DFT results

At the r2SCAN meta-GGA level, NpB2C in R-3m shows a net magnetic moment μ of 0.00 μB per atom.